crystal  space group  system  method  remark  result
alpha-ThSi2-type LaSi2  I41/amd  neutral Si vacancy, 30-atom cell  DFT-PBE  -  average DOS within approximately ±0.4 eV of the Fermi level 0.404 states/eV per atom
AlAs₂Ga₂N  Imm2  -  r2SCAN+D3(BJ)  doubtful: it includes the strain energy of another functional's geometry  heat of formation -0.40 eV/atom
strontium titanate (SrTiO₃)  P6₃/mmc  neutral vacancy on the Sr sublattice (9-fold site), periodic cell with 30 atoms  DFT-PBE  doubtful: the moment doesn't fit the electron count, so bands are partly filled on this k-mesh  total spin magnetic moment of the cell 1.863 μB; maximum spin magnetic moment on a single atom 0.254 μB
BrCs₄I₃  Pm3̄m  -  DFT-PBEsol  -  bulk modulus 10 GPa